additional He atom in a-Ti₃₅Al₁₅N₅₀, mean over cells, most stable site half filled in equilibrium with ideal He gas / PBEsol on rescaled r2SCAN geometries (remark: not checked against measurements; the glass itself settled at a site, which makes this unsure; a most stable site has a host atom moved to another place, and a lower one may have been missed; a learned potential made the glass) / gas pressure at 25 °C as log₁₀(p/bar) 16.6 / gas pressure at 100 °C as log₁₀(p/bar) 14.5 / gas pressure at 400 °C as log₁₀(p/bar) 10.5
an extra N atom in amorphous Mo2C, mean over cells, most stable site half filled in equilibrium with ideal N2 gas / RPBE on rescaled r2SCAN geometries (remark: not checked against measurements; a most stable site has a host atom moved to another place, and a lower one may have been missed; a cell of the glass isn't fully settled; a learned potential made the glass) / gas pressure at 25 °C as log₁₀(p/bar) -13.6 / gas pressure at 100 °C as log₁₀(p/bar) -9.0 / gas pressure at 400 °C as log₁₀(p/bar) -0.9